Computed values

the Σ59 (553)[1-10] symmetric tilt grain boundary in rock-salt HfN / DFT-r2SCAN (remark: a lower structure may exist; may depend on the cell's size) / nearest-neighbor Hf-Hf distance (shortest) 2.93 Å / closest Hf-N approach 2.11 Å / nearest-neighbor N-N distance (shortest) 2.69 Å
the (11-21)[1-100] symmetric tilt grain boundary in hcp Hf / DFT-r2SCAN / nearest-neighbor Hf-Hf distance (shortest) 2.97 Å